Calculated properties

compound & case & functional & remark & result \\
\hline
the aqueous cleavage of the Ge-H bond of GeH2(SiH3)-H (a cluster model of SiGe) by OH⁻ with N(CH3)4⁺ & 3 further explicit waters, etchant at 1 mol/L, its parts already together, direct path with no adduct & PBE0-D3(BJ)/SMD//B3LYP-D4 & this method missed its lab check & Gibbs energy of the reactant complex relative to the separated reactants (25 °C) 22.3 kJ/mol; Gibbs energy of the intermediate relative to the separated reactants (with the bond broken and a new group on the center, 25 °C) 105.5 kJ/mol; Gibbs energy of the product complex relative to the separated reactants (25 °C) 18.6 kJ/mol \\
aqueous cleavage of the Ge-Si bond of Ge(OH)-Si at a corner of a ten-atom cage cut from silicon and capped with H, as on a (111) face, with Si elsewhere (a cluster model of SiGe) by F⁻ & direct reaction in 1 M etchant without forming an adduct, 3 extra explicit solvent waters & r2SCAN-D4/SMD//B3LYP-D4 & this method missed its lab check & Gibbs energy of the reactant complex relative to the separated reactants (25 °C) 20.2 kJ/mol; Gibbs energy of the transition state relative to the separated reactants (Ge-F forms, Ge-Si breaks and H transfer, 25 °C) 130.1 kJ/mol; Gibbs energy of the product complex relative to the separated reactants (25 °C) 38.4 kJ/mol \\
solution-phase oxidation of the Ge-Ge linkage of Ge(GeH3)2(OH)-GeH3 (a molecular cluster representing germanium) by H2O2 together with NH3 in water & stepwise oxidation mechanism, with 3 additional explicit waters, etchant as a preformed complex at 1 M & ωB97M-V/C-PCM//B3LYP-D4 & this method missed its lab check & Gibbs energy of the reactant complex relative to the separated reactants (25 °C) 31.6 kJ/mol; Gibbs energy of the intermediate relative to the separated reactants (adduct, 25 °C) 45.3 kJ/mol; Gibbs energy of the second transition state relative to the separated reactants (Ge-O forms, Ge-Ge breaks, O-O breaks and H transfer, 25 °C) 110.6 kJ/mol; Gibbs energy of the product complex relative to the separated reactants (25 °C) -331.0 kJ/mol \\
reaction in which H2SO5 oxidizes the Si-Si bond of the silicon model cluster Si(SiH3)3-SiH3 in water & 1 mol dm⁻³ preassociated etchant, 3 further water molecules treated explicitly, oxidation in one elementary step & ωB97M-V/SMD//B3LYP-D4 & this method missed its lab check & Gibbs energy of the reactant complex relative to the separated reactants (25 °C) 32.8 kJ/mol; Gibbs energy of the transition state relative to the separated reactants (2 Si-O bonds form, Si-Si breaks, O-O breaks and 2 H transfers, 25 °C) 132.6 kJ/mol; Gibbs energy of the product complex relative to the separated reactants (25 °C) -447.7 kJ/mol \\
aqueous cleavage of the Si-O bond of Si(OH)F2-OH by two HF & extra explicit H2O: 3, etchant: 1 mol/L, preassociated, mechanism: associative & DLPNO-CCSD(T)/CBS//B3LYP-D4 plus ωB97M-V/SMD solvation & this method missed its lab check & Gibbs energy of the reactant complex relative to the separated reactants (25 °C) 21.0 kJ/mol; Gibbs energy of the first transition state relative to the separated reactants (Si-F forms and 2 H transfers, 25 °C) 49.9 kJ/mol; Gibbs energy of the first intermediate relative to the separated reactants (adduct, 25 °C) 16.5 kJ/mol; Gibbs energy of the second intermediate relative to the separated reactants (adduct, 25 °C) 11.0 kJ/mol; Gibbs energy of the third transition state relative to the separated reactants (Si-O breaks, 25 °C) 28.7 kJ/mol; Gibbs energy of the product complex relative to the separated reactants (25 °C) -13.1 kJ/mol \\
cleavage of the Ti–O bond of the titanium silicate cluster model Ti(OH)3-OSi(OH)3 by HF2⁻ in water & 3 additional explicit waters, etchant concentration 1 mol/L, via initial coordination of the entering group to the metal & PBE0-D3(BJ)/SMD//B3LYP-D4 & this method missed its lab check; includes the metal's uptake of water; the metal may hold too few waters; forms with a further bridge, which can be much lower, were left out & Gibbs energy of the reactant complex relative to the separated reactants (25 °C) -3.2 kJ/mol; Gibbs energy of the first intermediate relative to the separated reactants (with the bond whole and a new group other than water on the metal, 25 °C) -23.8 kJ/mol; Gibbs energy of the second transition state relative to the separated reactants (Ti-F forms, 25 °C) -14.8 kJ/mol; Gibbs energy of the third transition state relative to the separated reactants (H transfer, 25 °C) -31.8 kJ/mol \\
cleavage of the Zn–S bond by HF in water for the Zn(OH)(H2O)2-SH cluster model of ZnS & 3 additional explicit waters, etchant concentration 1 mol/L, via initial coordination of the entering group to the metal & ωB97M-V/SMD//B3LYP-D4 & this method missed its lab check; includes the metal's uptake of water; the metal may hold too few waters & Gibbs energy of the reactant complex relative to the separated reactants (25 °C) -34.2 kJ/mol; Gibbs energy of the first transition state relative to the separated reactants (Zn-F forms, 25 °C) -13.0 kJ/mol; Gibbs energy of the intermediate relative to the separated reactants (with the bond whole and a new group other than water on the metal, 25 °C) -40.6 kJ/mol; Gibbs energy of the second transition state relative to the separated reactants (Zn-S breaks, 25 °C) 25.7 kJ/mol; Gibbs energy of the product complex relative to the separated reactants (25 °C) 7.6 kJ/mol \\
HF cleavage of the Si-O bond in Si(CF3)(OH)2-OSiH3, a cluster model of a low-k film or silane monolayer, in aqueous solution & associative pathway, 3 additional explicit waters, etchant concentration 1 mol/L & r2SCAN-D4/SMD//B3LYP-D4 & this method missed its lab check & Gibbs energy of the reactant complex relative to the separated reactants (25 °C) 8.3 kJ/mol; Gibbs energy of the first transition state relative to the separated reactants (Si-F forms and 2 H transfers, 25 °C) 24.5 kJ/mol; Gibbs energy of the first intermediate relative to the separated reactants (adduct, 25 °C) 2.6 kJ/mol; Gibbs energy of the second intermediate relative to the separated reactants (adduct, 25 °C) 24.3 kJ/mol; Gibbs energy of the product complex relative to the separated reactants (25 °C) 13.2 kJ/mol \\